DFT results

[r2SCAN+rVV10] p(2×2) asymmetric-dimer reconstruction of clean Ge(100), surface Ge atom (bonded to 3 Ge, and to Hf of the adsorbate; 0.5 Å below the adsorbate-free surface's top heavy atom) beside intact adsorbed HfI4, coverage 0.78 per nm²: minimum Ge–Ge bond length = 2.44 Å, longest Ge–Ge bond length = 2.60 Å, d(Ge–Hf_ads) = 2.65 Å